First-principles data

Compound & Space group & Case & Theory & Remark & Result \\
\hline
monoclinic CoGeSc2Si & C2/m, No. 12 & point defect Zr_{Sc} (6-fold site), 1 in 12 & r2SCAN & - & length of lattice vector a 9.906 angstrom; unit cell dimension b 3.943 angstrom; c-axis lattice parameter 9.536 angstrom; average nearest-neighbor distance at the 6-coordinate dopant site 2.832 angstrom; ΔV/V (per-atom volumes) -0.134 % \\
trigonal Br6Li2Re & P-31m, No. 162 & - & LDA & not the ground state & net magnetic moment μ 0.33 μ_B/atom \\
Ti6N2O & P-31m & - & HSE06 & - & density of electronic states g(E) within roughly 0.4 eV on either side of the Fermi level 0.447 states/eV per atom \\
ZrCo4P2 & P42/mnm & - & r2SCAN & doubtful & modulus of rigidity (Hill average) 94.75 GPa; VRH Young's modulus 240.3 GPa; C11 314.9 GPa; C12 156.8 GPa; C13 109.7 GPa; C33 216.6 GPa \\
rhombohedral Ga2SSe & R3m, No. 160 & free-standing 2D crystal, 3 layers & HSE06@PBE & - & calculated lowest direct bandgap 2.321 eV \\
Hf2ZrCo3 & P4/mmm & (110) surface, 8.8 Å film & PBEsol & - & density of electronic states g(E) within roughly 0.2 eV on either side of the Fermi level 0.734 states/eV per atom; degree of spin polarisation around E_F -1.24 % \\
δ-Al3Pd2 & - & point defect Zn_{Pd}, 1 in 18 & r2SCAN+SOC & - & density of electronic states g(E) within roughly 0.4 eV on either side of the Fermi level 0.215 states/eV per atom \\
CaBe2P2 & P-3m1 & (11-20) surface, 9.3 Å film & LDA & doubtful: it includes the strain energy of another functional's geometry & surface energy per unit area 0.97 J/m2 \\
CsCl-type YbZn & - & point defect Al_{Zn}, 1 in 16 & HSE06 & doubtful & density of electronic states g(E) within roughly 0.4 eV on either side of the Fermi level 0.548 states/eV per atom \\
Ag4RuY5 & - & (101)-cut slab, about 10 Å thick (on the ordered crystal's own axes), with Cu for the outermost Ag & r2SCAN & - & density of electronic states g(E) within roughly 0.2 eV on either side of the Fermi level 0.773 states/eV per atom \\
monoclinic In5Pd6Zn & C2/m, No. 12 & (010)-oriented surface, 13.7 Å film & HISS & - & calculated band gap E_g 0.00 eV \\
trigonal Ba3Si8Sr & P-3m1, No. 164 & - & PBEsol & - & Debye temperature from elastic constants 351.6 K; highest Γ-point phonon frequency of the simulation cell 409.5 cm⁻¹ \\